Calculated properties

## Al3GaIn4N8 [Pm, no. 6], Cd substituting for In (Cd_In) (site 2 of 4), on 1 of 8 sublattice sites
r²SCAN results
lattice parameter a: 7.893 Å
b lattice parameter: 3.285 Å
c-axis lattice parameter: 8.025 Å
average distance from the dopant site to its 4 nearest neighbors: 2.241 Å
volumetric strain based on volume per atom: 0.197 %

## cotunnite HfO2 [Pnma], Ca substituting for Hf, 1 in 16
r²SCAN results
lattice parameter a: 5.570 Å
b lattice parameter: 3.327 Å
c-axis lattice parameter: 6.498 Å
average distance from the dopant site to its 9 nearest neighbors: 2.396 Å
volumetric strain based on volume per atom: 1.297 %

## CuBa2O3 [Immm, no. 71], P substituting for O (P_O) (next to 1 Cu), on 1 of 15 sublattice sites
r²SCAN results
lattice parameter a: 3.866 Å
b lattice parameter: 4.232 Å
c-axis lattice parameter: 13.12 Å
mean nearest-neighbor distance dNN of the dopant site: 2.182 Å
volumetric strain based on volume per atom: 5.138 %

## In2AgMg9 [P4/mmm, no. 123]
r²SCAN results
lattice parameter a: 4.391 Å
c-axis lattice parameter: 13.34 Å

## SnCuScSe2Te [Cmcm, no. 63]
r²SCAN results
lattice parameter a: 3.975 Å
b lattice parameter: 13.57 Å
c-axis lattice parameter: 10.70 Å

## Ni2MgSi2 [I4/mmm, no. 139]
r²SCAN results
lattice parameter a: 3.811 Å
c-axis lattice parameter: 9.525 Å
D_calc: 4.749 g/cc
mean distance to the closest neighbouring atom: 2.397 Å
smallest interatomic separation: 2.263 Å

## Mn2LaBSi2 [P4/mmm, no. 123]
r²SCAN results
remark: doubtful: the cell may not be fully relaxed
lattice parameter a: 3.992 Å
c-axis lattice parameter: 5.509 Å

## Ir2BaB2 [I4/mmm, no. 139], Cl substituting for B (Cl_B), on 1 of 10 sublattice sites
r²SCAN results
lattice parameter a: 4.017 Å
c-axis lattice parameter: 11.51 Å
average distance from the dopant site to its 4 nearest neighbors: 2.857 Å
volumetric strain based on volume per atom: 4.267 %

## NiNb5 [Cmmm, no. 65]
r²SCAN results
lattice parameter a: 4.573 Å
b lattice parameter: 13.31 Å
c-axis lattice parameter: 3.305 Å
D_calc: 8.641 g/cc
mean distance to the closest neighbouring atom: 2.723 Å
smallest interatomic separation: 2.721 Å

## CoNiB [Fdd2], Fe substituting for Co, 1 in 8
r²SCAN results
lattice parameter a: 7.874 Å
b lattice parameter: 9.293 Å
c-axis lattice parameter: 6.086 Å
average distance from the dopant site to its 4 nearest neighbors: 2.080 Å
volumetric strain based on volume per atom: 1.181 %

## ZnC4H4O4 [C2]
HSE06 results
lattice parameter a: 7.586 Å
b lattice parameter: 6.282 Å
c-axis lattice parameter: 6.427 Å

## Zn2Si3O8 [C2/m, no. 12], S substituting for O (S_O) (site 1 of 4), on 1 of 24 sublattice sites
r²SCAN results
lattice parameter a: 11.54 Å
b lattice parameter: 2.781 Å
c-axis lattice parameter: 9.622 Å
average distance from the dopant site to its 3 nearest neighbors: 2.194 Å
volumetric strain based on volume per atom: 2.670 %